First-principles data

When a free-standing 1.07 nm thick (100) film of copper (Cu) (Fm$\bar{3}$m) (slab of 6 atomic layers, ordered Cl adlayer (7.8 atoms/nm²) on the top surface) is calculated with r2SCAN, the adsorption height of Cl relative to the highest film atom is 1.65 Å and the shortest Cl–Cu adsorbate–substrate distance is 2.44 Å.
When a Zn atom (bonded to 4 O; 3.23 Å from the defect) at an O vacancy holding one H (charge -1; as H on metal; the missing O was bonded to 1 In and 2 Zn; nearest metals Zn at 1.2 Å, In at 1.8 Å, Zn at 2.0 Å, Zn at 3.2 Å and Zn at 3.3 Å) in amorphous In-Ga-Zn oxide (In:Ga:Zn = 2:1:3) is calculated with r2SCAN (remark: not checked against measurements; a learned potential made the glass; it may ionize in a larger cell; metals trap two of the electrons, and in HSE06 such forms are almost never as stable as charge +1; without the cell's charged background, about 0.2 eV higher per unit of positive charge; with the core hole its sign may differ), the Zn 1s binding energy shift in the initial-state approximation, relative to the Zn mean in the pristine film is -0.45 eV and the Zn 1s binding energy shift in the initial-state approximation, relative to the same atom without the defect is -0.02 eV.
We ran PBEsol on r2SCAN geometries on vacancy-mediated Be diffusion in niobium disilicide (NbSi$_2$) (P6$_2$22) (at a Si lattice site with a paired Si vacancy, rich limits bounded by the pure elements or by spontaneously forming vacancies, no competing compounds included) (remark: the same calculation in r2SCAN missed its lab check; diffusion in real samples may be far faster) and found that its Q with thermal equilibrium vacancies (Nb-rich limit) is 2.74 eV and its Q with thermal equilibrium vacancies (Si-rich limit) is 3.73 eV.
When an O interstitial next to a Si substitutional on Zr (O$_{i}$–Si$_{Zr}$) in monoclinic zirconia (charge -1, spin 1/2, about C1 symmetry, nucleus: Zr with 8 O at 2.07 to 2.40 Å, 2.26 Å from the atom with the most spin) is calculated with DD-PBE0 on HSE06 geometries (remark: this charge is never the stable one; the isotropic part is numerically unsure by about 3 MHz; the isotropic part lacks core polarization), the a$_{iso}$(⁹¹Zr) is 10.9 MHz.
We ran HSE06 on Cu in an interstitial position next to a S substitutional on O (Cu$_{i}$–S$_{O}$) in monoclinic hafnium oxide (charge +2, spin 1/2, on the O site with 3 Hf at a mean 2.08 Å, about C1 symmetry, nucleus: O with 1 Cu at 1.91 Å and 3 Hf at 2.16 to 2.20 Å, 1.91 Å from the atom with the most spin) and found that its p-projected spin magnetization within the atom's PAW sphere is 0.091 electrons.
We ran r2SCAN+rVV10 on SiMe3(NMe2) adsorbed on bare InAs(110) (coverage 0.64 per nm², intact) and found that its substrate deformation energy E$_{def}$,sub is 0.22 eV, its adsorbate distortion energy is 0.19 eV, its adsorbate-slab interaction energy, excluding deformation energies is -1.53 eV and its nonlocal dispersion component of E$_{ads}$ is -0.46 eV.
We ran HISS on an Au substitutional on Hf (Au$_{Hf}$) in ordered Hf$_{0.5}$Zr$_{0.5}$O$_2$ (Pc) (spin-polarized, total moment 0 μB at charge state +1 and 1 μB at charge state 0) (remark: this method missed its lab check) and found that its transition level ε(+1/0) measured from the VBM is 1.77 eV and its transition level ε(+1/0) measured down from the CBM is 4.73 eV.
When a Mn substitutional on Ti (Mn$_{Ti}$) in tetragonal strontium titanate (I4/mcm) (spin-polarized, total moment 3 μB at charge state 0 and 4 μB at charge state -1) is calculated with DD-r2SCAN (remark: depends on the cell's size; may include a distortion of the host itself; such values missed their lab check), the Franck-Condon photoionization energy for electron release from charge -1 is 2.69 eV and the vertical photoluminescence energy for hole capture at charge -1 is 1.06 eV.
When an O vacancy near the interface of amorphous La2O3 on amorphous HfO2 (5.2 Å into the amorphous HfO2 from interface 2, at a site bonded to 3 Hf, Fermi level at the VBM of amorphous La2O3, against O2 molecules) is calculated with HSE06 (remark: one site in one model; includes a wider rearrangement of the stack; not checked against measurements), the E$_{form}$(q = +1) is 2.83 eV.
When a N interstitial next to a Ge substitutional on Ga (N$_{i}$–Ge$_{Ga}$) in wurtzite gallium nitride (P6$_3$mc) (charge +1, spin 1/2, about C1 symmetry, nucleus: N with 4 Ga at 1.93 to 1.96 Å, 2.83 Å from the atom with the most spin) is calculated with HSE06, the principal component of A(¹⁴N) with the smallest absolute value is 7.35 MHz, the ¹⁴N HFC principal value A$_{ii}$ (second largest in magnitude) is 7.38 MHz, the largest-magnitude principal value of the ¹⁴N hyperfine tensor is 13.5 MHz and the core-polarization contribution to the ¹⁴N isotropic hyperfine coupling constant is -1.88 MHz.
When 2H-MoS2 (P63/mmc) with P on 1.56% of the S sites (5.8×10²⁰ cm⁻³) (bulk layered crystal, periodic array of neutral dopants, at the undoped r2SCAN+rVV10 lattice) is calculated with r2SCAN on r2SCAN+rVV10 geometries (remark: the same calculation in HSE06 missed its lab check), the SOC-induced change in optical effective mass (undoped host, rigid bands, same hole concentration) is 0.0 %.
When scission of the boron–oxygen bond of B(OH)F-OSi(OH)$_3$, a cluster model of borosilicate glass, by HF$_2$⁻ accompanied by NH$_4$⁺ in water (associative route in 1 M pre-associated etchant with 3 extra explicit solvent waters) is calculated with ωB97M-V/SMD//B3LYP-D4 (remark: this method missed its lab check), the G(reactant complex) − G(separated reactants) at 25 °C is 4.9 kJ mol⁻¹, the Gibbs free energy change at 25 °C from the separated reactants to transition state 1 (B-F bond-forming step) is 21.3 kJ mol⁻¹, the ΔG of the first intermediate (adduct) vs. separated reactants at 25 °C is -21.2 kJ mol⁻¹, the G$_{rel}$ of the 2nd TS (H transfer, 25 °C, reference: reactants at infinite separation) is 8.4 kJ mol⁻¹, the G(INT2, adduct) − G(separated reactants) at 25 °C is 6.4 kJ mol⁻¹ and the relative free energy of the product complex (PC) at 25 °C, with the sum of the isolated reactants set to zero is -40.3 kJ mol⁻¹.
When Co(iPr-dad)2 adsorbed on Si-terminated CoSi2(111) precovered with 2.0 N(CH3)2 per nm² (1.49 nm² cell, iPr-dad: 1,4-diisopropyl-1,4-diazabutadiene) is calculated with rev-vdW-DF2, the longest C-C bond length in the adsorbate is 1.53 Å, the r$_{max}$(Co–N), adsorbate-internal bonds is 1.90 Å and the r$_{max}$(C–N), adsorbate-internal bonds is 1.48 Å.
When the reaction OH* + H2S → SH* + H2O (surface group's replacement) on amorphous InGaZnO4 with 6.9 OH per nm² (1.16 nm² cell) is calculated with HSE06-D3(BJ)//r2SCAN+rVV10 (remark: not checked against measurements; one patch of a glass that a learned potential made; other bonds change too), the reaction energy with reactants and products at infinite separation is -0.24 eV, the energy of the adsorbed products relative to the separated reactants, prior to desorption is -1.15 eV and the ΔE for desorption of the volatile product is 0.91 eV.
We ran rev-vdW-DF2 on an interstitial N atom beneath the Ru(10$\bar{1}$0) surface (nitrogen overlayer of 10.1 atoms/nm² (7 per cell), most loosely bound atom at its most stable interstitial site 2.15–4.3 Å deep, others left adsorbed) and found that its maximum host-atom displacement induced by all N atoms in the cell is 0.64 Å and its substrate distortion energy E$_{dist}$ per cell from all nitrogen atoms combined is 2.85 eV.
We ran HSE06 on N on O's site next to P on Si's site in HfSiO4 (I41/amd) (charge +1, spin 1/2, about Cs symmetry, nucleus: Si with 4 O at 1.62 to 1.63 Å, 4.05 Å from the atom with the most spin) (remark: the isotropic part lacks core polarization) and found that its weakest principal silicon-29 hyperfine coupling is 0.67 MHz, its intermediate-magnitude principal value of the ²⁹Si hyperfine tensor is 1.20 MHz and its largest-magnitude principal value of the ²⁹Si hyperfine tensor is 1.28 MHz.
When an O atom (bonded to 1 In and 2 Ga; 3.83 Å from the defect) at interstitial H (charge +1; as a hydroxyl; nearest metals Ga at 2.3 Å, Ga at 2.5 Å, Ga at 2.6 Å, Ga at 3.0 Å and Ga at 3.2 Å) in amorphous In-Ga oxide (In:Ga = 1:5) is calculated with LAK on r2SCAN geometries (remark: such values missed their lab check; a learned potential made the glass), the electric quadrupole coupling constant C_Q of the O-17 nucleus is 4.72 MHz.
When an unsupported (110) slab of rutile SnO$_2$ (space group P42/mnm) containing 4 cation layers (2×1 supercell, 2 NH$_3$ adsorbed on each surface per 43 Å² cell) is calculated with one-shot HSE06 on r2SCAN+rVV10 orbitals and geometries (remark: not checked against measurements), the γ$_{surf}$ (mean of both faces, relative to the crystal and free NH3 at 0 K) is 0.1 J/m², the E$_{rel}$ (refs. bulk P42/mnm rutile and free NH$_3$, 0 K) is 28.7 meV per cation and the average adsorption energy E$_{ads}$ per NH$_3$ molecule, referenced to the clean slab (negative if favourable) is -1.515 eV.
We ran PBE0-D3(BJ) on r2SCAN+rVV10 geometries on the reaction Al-O + H2 → Al-H + H-O of one molecule with one Al-O bond in a-HfAl$_2$O$_5$ (minimum from a search over such bonds) (remark: the same calculation in r2SCAN+rVV10 missed its lab check on reaction energies; a learned potential made the glass; the search is unsure in glasses with a metal; the attacked bond doesn't fully break) and found that its Δ$_r$E relative to the infinitely separated molecule and glass, negative if exoergic is 0.45 eV.
We ran r2SCAN on a Zn atom (bonded to 4 O; 3.81 Å from the defect) at an O vacancy (charge 0; the missing O was bonded to 1 Ga and 3 Zn; nearest metals Zn at 1.4 Å, Ga at 1.7 Å, Zn at 1.9 Å, Zn at 2.4 Å and Zn at 3.4 Å) in amorphous Ga-Zn oxide (Ga:Zn = 1:2) (remark: not checked against measurements; a learned potential made the glass; with the core hole its sign may differ) and found that its Zn 1s binding energy shift in the initial-state approximation, relative to the Zn mean in the pristine film is -0.11 eV and its Zn 1s binding energy shift in the initial-state approximation, relative to the same atom without the defect is -0.01 eV.
We ran TASK on r2SCAN+rVV10 geometries on a RuAl(110)/Pca2_1-Hf$_{0.5}$Zr$_{0.5}$O$_2$(001)/RuAl(110) heterostructure under short-circuit boundary conditions (8 cation planes thick, ordered alloy, CsCl-type RuAl strained to fit the film, abrupt single-domain model, polarization counted from cubic fluorite, with 1/2 H added for each outermost cation at its top interface, at the bottom electrode) (remark: the same calculation in r2SCAN+rVV10 missed its lab check; includes any change in the interface's bonding) and found that its electron barrier change ΔΦ$_n$ upon polarization switching (away from the electrode minus toward it) is -0.06 eV.
When an O atom (bonded to 2 In, 1 Ga and 1 Zn at 1.99 to 2.35 Å) in a-In–Ga–Zn–O with cation ratio In:Ga:Zn = 3:1:1 (defect-free, melt-quenched sample 7) is calculated with r2SCAN (remark: such values missed their lab check; a learned potential made the glass), the electric quadrupole coupling constant C_Q of the O-17 nucleus is 3.18 MHz and the asymmetry η$_Q$ of the quadrupole coupling tensor is 0.15.
When the band of the Si-O stretch of OH bonded to Si (mixed with the motion of the slab's own bonds; the lower in wavenumber of 2 such; one mode per cell) at the reacting site before the step O-HfCl3* + HCOOH → O-HfCl2(O2CH)* + HCl (earlier: HfCl4 binds at O-H and loses Cl as HCl) on α-cristobalite SiO2(101) with 4.9 single silanols per nm² (1.6 nm² cell) is calculated with r2SCAN+rVV10 (remark: such values missed their lab check in r2SCAN+rVV10), the ν̃_harm is 930 cm⁻¹ and the harmonic frequency ω of the deuterated analog (D for H) is 908 cm⁻¹.
We ran optB86b-vdW on a 6-layer stack of MoS2 in AbA BcB AbA CaC AbA BcB stacking (sites lettered from the bottom, anions in capitals) (remark: not checked against measurements) and found that its calculated bandgap energy is 0.9 eV.
When the reaction CH2CH* + O* → C2H2* + OH* on Ir(100) is calculated with rev-vdW-DF2 (remark: this method missed its lab check), the activation energy relative to the separately adsorbed reactants is 0.96 eV.
We ran PBEsol at r2SCAN's lattice on P on Si's site next to a vacancy of Si in 4H-SiC (P63mc) (4H polytype, charge -1, Cs symmetry, local vibrational mode: the 2nd highest of 2, mostly of atoms other than the defect's P, in a phonon gap) (remark: its lab check passed, but had no case like this) and found that its ν$_{harm}$ is 716 cm⁻¹.
When Mn in an interstitial position next to substitutional B (Mn$_{i}$–B$_{Si}$) in diamond cubic silicon (spin-polarized, total moment 5 μB at charge state +1 and 4 μB at charge state 0) is calculated with HISS (remark: such values missed their lab check), the vertical transition energy for radiative electron capture, initial charge state +1 is 0.28 eV, the Franck-Condon photoionization energy for electron release from charge 0 is 0.46 eV, the vertical photoluminescence energy for hole capture at charge 0 is 0.96 eV and the vertical photoionisation energy for hole release from charge state +1 is 1.15 eV.
When the (110) surface of HfC (Fm-3m) (16.4 Å slab, relaxed in the 1×1 cell, cut between atomic planes 1.64 Å apart, with Hf and C outermost on both sides, for the Hf atom 0.09 Å below the outermost atom) is calculated with r2SCAN, the atomic displacement along the outward surface normal from the bulk-truncated position is -0.14 Å, the in-plane displacement from the bulk position is 0.00 Å, the Bader charge is 1.84 e and the closest Hf-C contact is 2.17 Å.
We ran LAK on r2SCAN geometries on a Ga atom (bonded to 4 O; 3.45 Å from the defect) at an O vacancy (charge 0; the missing O was bonded to 1 In and 2 Zn; nearest metals Zn at 1.6 Å, In at 1.6 Å, Zn at 1.9 Å, Ga at 3.4 Å and Ga at 3.6 Å) in a-In–Ga–Zn–O with cation ratio In:Ga:Zn = 1:2:1 (remark: such values missed their lab check; a learned potential made the glass) and found that its ⁷¹Ga quadrupole coupling C_Q (eQV_zz/h) is 22.1 MHz.
When an intermediate of the gas-phase protolysis Sc(Me-amd)Cp2 + HCl → ScCp2Cl + HMe-amd (singlet, whose only reacting bonds are the old Sc-N and the new H-N; HMe-amd: N,N'-dimethylacetamidine, Me-amd: N,N'-dimethylacetamidinate) is calculated with ωB97M-V//ωB97X-D3(BJ) (remark: not checked against measurements), the enthalpy at 298 K with respect to the infinitely separated reactants is -38.4 kJ mol⁻¹.
We ran CCSD(T)//ωB97X-D3(BJ) on the gas-phase dissociative electron attachment e⁻ + Si(CH2SiMe3)F3 → SiF3 + CH2SiMe3⁻ (remark: not checked against measurements) and found that its thermochemical threshold at 0 K is 3.52 eV.
We ran DD-PBE0 on HSE06 geometries on a Sr substitutional on La next to an Al substitutional on La (Sr$_{La}$–Al$_{La}$) in hexagonal lanthanum oxide (0 charge state, S = 1/2, symmetry close to C1) (remark: a lower, rearranged state exists) and found that its total aluminum spin population is 0.00 electrons, its total lanthanum spin population is -0.01 electrons, its total oxygen spin population is 1.01 electrons and its total strontium spin population is 0.00 electrons.